Simulation summary

1. gaseous Sn(iPr)(NMe2)2, name: bis(dimethylamido)(isopropyl)tin: ωB97X-D3(BJ) Hirshfeld charge of the tin atom 0.39 e, Hirshfeld charge on the isopropyl group -0.07 e, sum of Hirshfeld atomic charges within each NMe2 ligand -0.16 e, Hirshfeld spin population ρ_spin(Sn) 0.52, Hirshfeld spin population on the isopropyl ligand 0.19, spin population on each dimethylamido group from Hirshfeld partitioning 0.14
2. gaseous SnCl3(NMe2)⁺, doublet, cation of: trichloro(dimethylamido)tin: ωB97X-D3(BJ) Hirshfeld charge of the tin atom 0.66 e, Hirshfeld atomic charge of each Cl -0.07 e, NMe₂ fragment Hirshfeld charge 0.52 e, Hirshfeld spin population ρ_spin(Sn) 0.03, Hirshfeld spin on each Cl 0.01, Hirshfeld spin density on the NMe2 ligand 0.97